Simulation summary

Crystal, Symmetry, Functional, Plasma frequency [eV], Rms Fermi velocity [×10⁵ m/s], Resistivity times mean free path [×10⁻¹⁶ Ω m²], Lowest plasma frequency [eV], Highest plasma frequency [eV], Resistivity times mean free path along best axis [×10⁻¹⁶ Ω m²]
Ga8Fe4La, "I4/mmm, #139", DFT (r2SCAN), 2.68, 3.31, 24.4, 2.63, 2.76, 22.6
SnAuNb3, "P21/m, #11", DFT (r2SCAN), 2.53, 2.93, 24.0, 2.12, 2.83, 19.1
CrAl2, Cmcm, DFT (r2SCAN), 3.71, 5.20, 19.3, 0.90, 4.61, 12.4
RhNbB3, "Cmcm, #63", DFT (r2SCAN), 4.21, 5.28, 15.5, 3.38, 4.90, 11.7
MgV2Ga4, I4/mmm, DFT (r2SCAN), 2.20, 4.07, 44.5, 1.99, 2.29, 42.8
Sr2Pd4Ge3Bi, "P-4m2, #115", DFT (r2SCAN), 4.61, 6.19, 15.0, 2.50, 5.37, 11.3
CoIrSi, P4/nmm, DFT (r2SCAN), 3.19, 2.81, 18.0, 2.97, 3.59, 15.2
PuPa2Ba3As6, "C2/m, #12", r2SCAN+rVV10, 1.36, 1.72, 54.5, 1.32, 1.41, 51.0
Al2Au9Ca3, "Immm, #71", DFT (r2SCAN), 4.80, 7.98, 17.9, 4.26, 5.41, 14.5
Hf3ZrPt2, P4mm, DFT (r2SCAN), 5.01, 6.35, 12.8, 4.47, 5.26, 11.6
HfCd2BiO6, "R3, #146", DFT (r2SCAN), 1.07, 2.01, 96.0, 1.06, 1.08, 89.3
Pt3La2Ca2, "R-3m, #166", DFT (r2SCAN), 3.54, 4.08, 17.7, 3.08, 4.32, 12.5